Calculated properties

[rev-vdW-DF2//r²SCAN+rVV10] amorphous Al2O3 with 7.2 OH per nm², reaction butanal → butanal* (bound by its C and its O, with one of the surface's OH pulled off it and onto the C in the product's settled form), 1.11 nm² cell (remark: r2SCAN+rVV10 missed its lab check on barriers; one patch of a glass that a learned potential made; the slab has a lower form): ΔETS (vs. separated reactants) = 0.34 eV
[transition-state theory on rev-vdW-DF2//r²SCAN+rVV10] amorphous HfO2 surface bearing 6.7 OH groups per nm², reaction [C2H5O]* + Hf(NEtMe)4 → NEtMe* + [C2H5O]Hf(NEtMe)3 (Hf(NEtMe)4 = tetrakis(ethylmethylamido)hafnium) at a full inhibitor layer of ethanol (bound by EtOH + OH* → C2H5O* + H2O; 5.9 per nm²), 1.19 nm² cell, gas at 10 Pa (remark: not checked against measurements; crowded by its periodic images; from a constrained structure, not a true saddle; one patch of a glass that a learned potential made; with estimated vibrations): common logarithm of the net per-site reaction rate in s⁻¹ at 150 °C, competition from other reactions ignored = -34.5, common logarithm of the net per-site reaction rate in s⁻¹ at 250 °C, competition from other reactions ignored = -29.3, common logarithm of the net per-site reaction rate in s⁻¹ at 350 °C, competition from other reactions ignored = -25.7
[transition-state theory on r²SCAN+rVV10] Cu(100) (clean surface), bis(ethylcyclopentadienyl)ruthenium adsorbed on a full inhibitor layer of (dimethylamino)trimethylsilane (bound by SiMe3(NMe2) → SiC5H14N* + ½ H2; 2.0 per nm²), less one molecule per cell,, 1.01 nm² cell (remark: not checked against measurements; crowded by its periodic images; with estimated vibrations): molecular desorption activation energy from the local Arrhenius slope at 250 °C = 1.02 eV, log10 of the prefactor of molecular desorption in s⁻¹ at 250 °C = 18.2, log10 of the rate constant for non-dissociative desorption in s⁻¹ at 150 °C = 6.1, log10 of the rate constant for non-dissociative desorption in s⁻¹ at 250 °C = 8.4, log10 of the rate constant for non-dissociative desorption in s⁻¹ at 350 °C = 10.0
[r²SCAN+rVV10] Ru(10-10) (clean surface), reaction MoO2Cl2 → MoO2Cl* + Cl* at a full inhibitor layer of aniline (bound by aniline → C6H6N* + ½ H2; 3.3 per nm²), less one molecule per cell,, 0.92 nm² cell (remark: not checked against measurements; from a constrained structure, not a true saddle; r2SCAN+rVV10's magnetism here may be an artefact): ΔETS (vs. separated reactants) = -2.03 eV, surface reaction barrier starting from the adsorbed state = 0.54 eV
[optB88-vdW//r²SCAN+rVV10] Pt(111) (clean surface), reaction C4H7O* + H2 → butanal + H* at a full inhibitor layer of butanal (bound by butanal → C4H7O* + ½ H2; 5.4 per nm²), 1.67 nm² cell (remark: r2SCAN+rVV10 missed its lab check on layers' densities and losses): reaction energy from the separated reactants to the separated products = 0.74 eV
[transition-state theory on HSE06-D3(BJ)//r²SCAN+rVV10] amorphous Si3N4 with 4.3 NH2 and 4.3 NH per nm², reaction Ir(MeCp)(chd) → Ir(MeCp)* + chd (Ir(MeCp)(chd) = (1,3-cyclohexadiene)(methylcyclopentadienyl)iridium), 1.16 nm² cell, gas at 10 Pa (remark: r2SCAN+rVV10 missed its lab check on sticking probabilities; a higher saddle may lie on the way; a lower path may exist; its edge-sharing tetrahedra may be unusually reactive; one patch of a glass that a learned potential made; the saddle covers only part of the step; the slab has a lower form; with estimated vibrations): common logarithm of the net per-site reaction rate in s⁻¹ at 150 °C, competition from other reactions ignored = -29.3, common logarithm of the net per-site reaction rate in s⁻¹ at 250 °C, competition from other reactions ignored = -24.2, common logarithm of the net per-site reaction rate in s⁻¹ at 350 °C, competition from other reactions ignored = -20.6, common logarithm of the net per-site reaction rate in s⁻¹ at 450 °C, competition from other reactions ignored = -18.1
[rev-vdW-DF2//r²SCAN+rVV10] amorphous SiO2 with 4.1 OH per nm², reaction O-H* + Mn(iPr-amd)2 → O-Mn(iPr-amd)* + HiPr-amd (Mn(iPr-amd)2 = bis(N,N'-diisopropylacetamidinato)manganese) at a full inhibitor layer of (dimethylamino)trimethylsilane (bound by SiMe3(NMe2) + H* → SiC3H9* + C2H7N; 2.8 per nm²), 1.45 nm² cell (remark: not checked against measurements; a higher saddle may lie on the way; one patch of a glass that a learned potential made; the slab has a lower form): ΔETS (vs. separated reactants) = 2.58 eV, surface reaction barrier starting from the adsorbed state = 3.34 eV
[transition-state theory on r²SCAN+rVV10] bare Mo(110), reaction MoO2Cl2 → MoO2Cl* + Cl* at a full inhibitor layer of pyridine (bound by pyridine → C5H4N* + ½ H2; 4.6 per nm²), 1.54 nm² cell, gas at 10 Pa (remark: not checked against measurements; the adsorbed precursor is ionized, so this holds only at about one per cell; with estimated vibrations): log10(ν / s⁻¹) of the reaction out of the adsorbed state at 400 °C = 11.5, log10 of the rate constant from the adsorbed state in s⁻¹ at 400 °C = 5.0
[r²SCAN+rVV10] bare TiN(100) slab, reaction Ru(EtCp)2 → C14H17Ru* + H* (by C-H scission, on the surface's metal atoms; Ru(EtCp)2 = bis(ethylcyclopentadienyl)ruthenium) at a full inhibitor layer of 2,2,6,6-tetramethyl-3,5-heptanedione (enol) (bound by Hthd → C11H19O2* + ½ H2; 1.7 per nm²), less one molecule per cell,, 1.78 nm² cell (remark: not checked against measurements; other bonds change too): reaction energy from the separated reactants to the adsorbed products = -0.28 eV
[r²SCAN+rVV10] germanium (100) surface, 2×1 dimer reconstruction, with one hydrogen atom on each dimer atom, reaction Ge-H* + MoO2Cl2 → Ge-(MoO2Cl2·H)*, 1.28 nm² cell (remark: this method missed its lab check on barriers): surface reaction barrier starting from the adsorbed state = 0.80 eV, ΔETS (vs. separated reactants) = 0.33 eV
[rev-vdW-DF2//r²SCAN+rVV10] W(110) (clean surface), reaction [C4H9S]* + SiH3(NiPr2) → NiPr2* + [C4H9S]SiH3 (SiH3(NiPr2) = (diisopropylamino)silane) at a full inhibitor layer of butanethiol (bound by BuSH → C4H9S* + ½ H2; 6.1 per nm²), less one molecule per cell,, 1.48 nm² cell (remark: not checked against measurements; from a constrained structure, not a true saddle; the reference layer relaxed to a lower form): ΔETS (vs. separated reactants) = 2.65 eV, surface reaction barrier starting from the adsorbed state = 3.12 eV
[transition-state theory on optB88-vdW//r²SCAN+rVV10] bare NiAl(110) slab, reaction BuSH → SH* + C4H9* (BuSH = butanethiol), 0.92 nm² cell, gas at 10 Pa (remark: r2SCAN+rVV10 missed its lab check on sticking probabilities; with estimated vibrations): log10 of the rate constant from the adsorbed state in s⁻¹ at 250 °C = 2.4
[transition-state theory on ωB97M-V//r²SCAN+rVV10] a-WO3 with 4.1 OH/nm² (W native oxide model), reaction C4H10O3P* + H* → BuPO3H2 at a full inhibitor layer of butylphosphonic acid (bound by BuPO3H2 + OH* → PC4H10O3* + H2O; 1.4 per nm²), 1.46 nm² cell (remark: r2SCAN+rVV10 missed its lab check on layers' densities and losses; one patch of a glass that a learned potential made; the reference surface relaxed to a lower form): common logarithm of the net per-site reaction rate in s⁻¹ at 150 °C, competition from other reactions ignored = -9.7, common logarithm of the net per-site reaction rate in s⁻¹ at 250 °C, competition from other reactions ignored = -3.8, common logarithm of the net per-site reaction rate in s⁻¹ at 350 °C, competition from other reactions ignored = 0.2, common logarithm of the net per-site reaction rate in s⁻¹ at 450 °C, competition from other reactions ignored = 3.0
[RPBE//r²SCAN+rVV10] amorphous-like RuO2 layer on Ru(0001) with 3.8 surface OH per nm² (modelling Ru's native oxide), reaction MoF6 → MoF5* + F*, 1.57 nm² cell (remark: not checked against measurements; a structure isn't fully relaxed; its electronic state is in doubt; one patch of a glass that a learned potential made): reaction energy from the separated reactants to the adsorbed products = 0.78 eV
[transition-state theory on HSE06-D3(BJ)//r²SCAN+rVV10] native oxide of molybdenum, modeled as amorphous MoO3 with 4.1 OH per nm², reaction Ru(tmm)(CO)3 → Ru(tmm)(CO)2* + CO (Ru(tmm)(CO)3 = tricarbonyl(trimethylenemethane)ruthenium) at a full inhibitor layer of aniline (bound by aniline + OH* → C6H6N* + H2O; 2.7 per nm²), 1.46 nm² cell, gas at 10 Pa (remark: not checked against measurements; a structure isn't fully relaxed; one patch of a glass that a learned potential made; with estimated vibrations): EA (Arrhenius) for volatile product desorption at 250 °C = 0.13 eV, decadic logarithm of the rate constant for release of the gaseous product from the surface in s⁻¹ at 250 °C = 13.0
[transition-state theory on rev-vdW-DF2//r²SCAN+rVV10] hydroxylated monoclinic ZrO2 (-111) surface with a bridging OH density of 4.5 nm⁻², reaction O-H* + HfCp2Cl2 → O-Hf(C5H5)Cl2* + CpH (HfCp2Cl2 = dichlorobis(cyclopentadienyl)hafnium), 1.33 nm² cell, gas at 10 Pa (remark: this method missed its lab check on sticking probabilities; a higher saddle may lie on the way; a lower path may exist; includes a rearrangement of the surface; other bonds change too): Arrhenius activation energy for reaction from the adsorbed state (250 °C) = 0.99 eV, log10 of the rate constant from the adsorbed state in s⁻¹ at 250 °C = 4.1
[transition-state theory on optB88-vdW//r²SCAN+rVV10] Ir(111) (clean surface), reaction MoO2Cl2 → MoO2Cl* + Cl* at a full inhibitor layer of (dimethylamino)trimethylsilane (bound by SiMe3(NMe2) → SiC5H14N* + ½ H2; 1.9 per nm²), 1.59 nm² cell, gas at 10 Pa (remark: not checked against measurements; from a constrained structure, not a true saddle; the inhibitors move aside, over an unknown barrier; the top may be a constrained point on the way into the layer; with estimated vibrations): Arrhenius activation energy for reaction from the adsorbed state (400 °C) = 0.64 eV, log10 of the rate constant from the adsorbed state in s⁻¹ at 400 °C = 8.8, log10(k_rev/s⁻¹) at 400 °C = 5.8, log10 of the forward turnover frequency in s⁻¹ at 400 °C, neglecting the reverse reaction = 0.5
[transition-state theory on HSE06-D3(BJ)//r²SCAN+rVV10] wurtzite CoO(0001) with 5.7 bridging OH per nm² (a model of cobalt's native oxide), reaction O-H* + Hf(NMe2)4 → O-Hf(NMe2)3* + HNMe2 (Hf(NMe2)4 = tetrakis(dimethylamido)hafnium) at a full inhibitor layer of 3-hexyne (bound by hexyne + H* → C6H11*; 2.8 per nm²), 1.40 nm² cell, gas at 10 Pa (remark: not checked against measurements; from a constrained structure, not a true saddle; the final products' energy is unknown; with estimated vibrations): common logarithm of the net per-site reaction rate in s⁻¹ at 150 °C, competition from other reactions ignored = -51.0, common logarithm of the net per-site reaction rate in s⁻¹ at 250 °C, competition from other reactions ignored = -42.3, common logarithm of the net per-site reaction rate in s⁻¹ at 350 °C, competition from other reactions ignored = -36.4